gaseous Mo(CO), name: carbonylmolybdenum by ωB97M-V//ωB97X-D3(BJ) (remark: a ground state's spin is unsure; spin-contaminated) => Mo 5s share of the extra electron's orbital in the relaxed anion 80 %, Mo 4d share of the extra electron's orbital in the relaxed anion 4 %, share of the extra electron's orbital in the relaxed anion that lies outside the free atoms' occupied shells 13 %, root-mean-square radius of the extra electron's orbital in the relaxed anion 2.7 Å
Zr₃Al (Pm-3m), vacancy on the Zr sublattice (V_Zr) by r2SCAN + dilute-defect thermodynamics (remark: this method missed its lab check on diffusion in compounds) => effective (Arrhenius) formation energy at 300 °C (stoichiometric crystal) 2.15 eV, effective (Arrhenius) formation energy at 300 °C (0.2 at.% excess Al) 1.94 eV, effective (Arrhenius) formation energy at 300 °C (0.2 at.% excess Zr) 2.37 eV
cadmium–tellurium neutral-atom pair in isolation, lowest electronic state found, spin-unrestricted by scalar-relativistic Hartree-Fock (remark: unlike r2SCAN's) => net number of unpaired spins (0.4 Å apart) 2, net number of unpaired spins (0.45 Å apart) 2, net number of unpaired spins (0.6 Å apart) 4, net number of unpaired spins (0.9 Å apart) 2, net number of unpaired spins (2.4 Å apart) 2, net number of unpaired spins (2.6 Å apart) 2
gas-phase reaction Ga(CH₃)₃ + CH₃OH → Ga(CH₃O)(CH₃)₂ + CH₄ by PBE0-D3(BJ)//ωB97X-D3(BJ) (remark: the same calculation in ωB97M-V missed its lab check on activation energies) => activation enthalpy at 298 K (from separated reactants, singlet path) 24.4 kJ/mol
wurtzite aluminum nitride (P6₃mc), H-on-N substitution (H_N) by r2SCAN with HSE06 band edges => zero phonon line (hole capture at charge 0) 3.07 eV, relaxation energy (hole capture at charge 0) 1.62 eV, emission width at 300 K (hole capture at charge 0) 0.79 eV
an N dangling bond (backed by three Ga) near the interface of Al2O3 on GaN(0001), 1.1 Å into the GaN from interface 2, the N face, (000-1), of GaN against Al2O3, total charge 0, reaction: N-H + H′2 → N-H′ + HH′ by r2SCAN + harmonic transition-state theory (remark: one path at one site in one model; only H's modes are counted, with one too many at the saddle; no tunnelling; not checked against measurements) => kinetic isotope effect on the forward rate, hydrogen over deuterium (at 125 °C) 2.7, kinetic isotope effect on the forward rate, hydrogen over deuterium (at 400 °C) 1.7, kinetic isotope effect on the reverse rate, hydrogen over deuterium (at 125 °C) 2.7, kinetic isotope effect on the reverse rate, hydrogen over deuterium (at 400 °C) 1.7
zinc-blende SiGe (F-43m), vacancy of Ge, an ordered alloy, charge -1, spin 1/2, about Cs symmetry, nucleus: Ge with 4 Si at 2.40 to 2.47 Å, 5.62 Å from the atom with the most spin by HSE06 (remark: a lower, rearranged state exists; the state is in doubt; the ground state is unsure) => net spin on the atom (in its Voronoi cell) 0.058 electrons, net s spin on the atom (in its PAW sphere) 0.007 electrons, net p spin on the atom (in its PAW sphere) 0.026 electrons, net d spin on the atom (in its PAW sphere) 0.002 electrons
a-Si₃N₄ with an areal density of 4.3 per nm² for NH₂ and 4.3 per nm² for NH, reaction [C2H3O2]* + Ru(tmm)(CO)3 → [C2H3O2]Ru(tmm)(CO)2* + CO (Ru(tmm)(CO)3 = tricarbonyl(trimethylenemethane)ruthenium) at a full inhibitor layer of acetic acid (bound by AcOH + NH2* → C2H3O2* + NH3; 4.3 per nm²), 1.16 nm² cell by ωB97M-V//r2SCAN+rVV10 (remark: not checked against measurements; its edge-sharing tetrahedra may be unusually reactive; one patch of a glass that a learned potential made; the slab has a lower form) => reaction energy (from the separated reactants to the adsorbed products) 0.60 eV, reaction energy (from the separated reactants to the separated products) 0.73 eV
low-density amorphous InGaZnO₄ (5.53 g/cm³), O atom (bonded to 1 In, 1 Ga and 1 Zn; 3.60 Å from the defect) at interstitial H (charge -1; as a hydroxyl; nearest metals Zn at 2.5 Å, Zn at 2.5 Å, In at 2.6 Å, Ga at 2.7 Å and Ga at 2.9 Å) by LAK on r2SCAN geometries (remark: such values missed their lab check; a learned potential made the glass; metals trap two of the electrons, and in HSE06 such forms are almost never as stable as charge +1) => quadrupole coupling C_Q of ¹⁷O 5.35 MHz
Ir(acac)(CO)2 adsorbed on Ir(111) precovered with 7.4 Si per nm², 1.61 nm² cell, acac: acetylacetonate by rev-vdW-DF2 => shortest bond from adsorbate Ir to surface Si 2.41 Å, shortest bond from adsorbate C to surface Si 1.95 Å, longest C-C bond length within the adsorbate 1.55 Å, longest Ir-O bond length within the adsorbate 2.30 Å, longest C-O bond length within the adsorbate 1.38 Å, longest Ir-C bond length within the adsorbate 1.96 Å
the reaction AlH(acac)* → AlH* + acac* on Al/Ni-terminated NiAl(110), acac: acetylacetonate by RPBE//rev-vdW-DF2 (remark: this method puts whole depositions too far uphill) => reaction energy (each species adsorbed separately) 1.34 eV
the reaction SiH3N(CH3)2* → SiH2N(CH3)2* + H* on Ni/Si-terminated NiSi(111) by rev-vdW-DF2 (remark: not checked against measurements) => reaction energy (each species adsorbed separately) -1.13 eV
[AuCl₃(OH)]⁻(aq), square planar, singlet by ωB97M-V/SMD//B3LYP-D4 with no outer waters => HOMO energy -10.134 eV, LUMO energy (may be a diffuse state) -1.544 eV, continuum solvation energy -200.8 kJ/mol, dipole moment (about the center of mass) 2.08 D
gaseous P(O)H⁻, doublet, anion of: hydridooxophosphorus by ωB97X-D3(BJ) => zero-point energy 0.248 eV
an N dangling bond (backed by two Si and one Ga) near the interface of Si3N4 on the polar faces of GaN, 1.4 Å into the amorphous Si3N4 from interface 1, the Ga face, (0001), of GaN against Si3N4, total charge +1, reaction: N-H + H on an anion → bare N + H2 by HISS + transition-state theory with a kT/h prefactor (remark: one path at one site in one model; a lower spin state wasn't relaxed; not checked against measurements) => log10 of the zero-point-corrected forward rate per second (at 125 °C) -53.0, log10 of the zero-point-corrected forward rate per second (at 400 °C) -25.8
rutile-structured TiO₂ with Ti-site co-substitution of 1 La and 1 P per 8-f.u. supercell, lowest arrangement found, stress-free, space group P1, the ideal rutile cell's axes a ≤ b, single domain at 0 K and fixed strain by LDA (remark: the same calculation in r2SCAN+rVV10 missed its lab check; the rutile cell is partly reconstructed; undoped rutile TiO2 comes out much too soft) => mean static permittivity 23.1, static permittivity along a 20.3, static permittivity along b 23.0, static permittivity along c 26.1
silicon (001)-2x1 passivated with hydrogen except at the sites involved, reaction InCl3(g) → InCl2* + Cl* (dissociative adsorption) at the two atoms of one dimer (bare Si and bare Si), 2.36 nm² cell by r2SCAN+rVV10 (remark: its k-points omit Γ, so the gap may be too wide) => computed gap of the thin slab with its surface states (before the step) 1.17 eV, computed gap of the thin slab with its surface states (with the products adsorbed) 1.97 eV
gas-phase dissociative electron attachment e⁻ + TaCl4(OMe) → TaCl3(OMe) + Cl⁻ by B2GP-PLYP-D3(BJ)//ωB97X-D3(BJ) (remark: not checked against measurements) => thermochemical threshold energy at 0 K 0.51 eV
RuAl (ruthenium aluminide) (Pm-3m), Ge-on-Al substitution (Ge_Al) by RPBE on r2SCAN geometries (remark: not checked against measurements) => solution energy (against bulk Ge and bulk Al) 0.51 eV
rubidium–hafnium neutral-atom pair in isolation, lowest electronic state found, relative to the separate atoms by scalar-relativistic LDA (remark: not checked against measurements; lacks spin-orbit coupling, which matters here) => interaction energy (3 Å apart) -0.495 eV
gas-phase DEA reaction e⁻ + NbI → Nb + I⁻ by PBE0-D3(BJ)//ωB97X-D3(BJ) (remark: not checked against measurements) => thermochemical threshold energy at 0 K 0.20 eV
rutile SnO2 (P42/mnm), vacancy on Sn's site, charge -4, no free-carrier scattering, 1e20 defects/cm³, averaged over directions by HSE06 (partly with r2SCAN force constants) + T-matrix and Boltzmann transport (remark: the same calculation in r2SCAN missed its lab check on dopants that give free carriers; the defect's scattering is probably a little low; the change in the bonds probably reaches beyond the atoms calculated; a lower structure may have been missed; this charge state may not be the stable one) => lattice thermal conductivity at 300 K (free paths limited by boundaries to 20 nm) 8.43 W/(m K), lattice thermal conductivity at 300 K (free paths limited by boundaries to 100 nm) 13.0 W/(m K), lattice thermal conductivity at 300 K (free paths limited by boundaries to 1000 nm) 18.6 W/(m K)
amorphous multicomponent oxide with In, Ga and Zn cations in a mole ratio of 3:1:1, In atom (bonded to 5 O at 2.09 to 2.36 Å), defect-free, quenched sample 4 by r2SCAN with semicore states (remark: such values missed their lab check, which had only other elements; a learned potential made the glass) => quadrupole coupling C_Q of ¹¹⁵In 143 MHz
gas-phase reaction CrCp(CO)2(NO) → CrCp(CO)(NO) + CO by a collision-limit estimate on PBE0-D3(BJ) (remark: not checked against measurements; a ground state's spin is unsure) => log10 of an upper bound on the high-pressure rate constant in s⁻¹ (200 °C) 2.7, log10 of an upper bound on the high-pressure rate constant in s⁻¹ (300 °C) 5.5, log10 of an upper bound on the high-pressure rate constant in s⁻¹ (400 °C) 7.5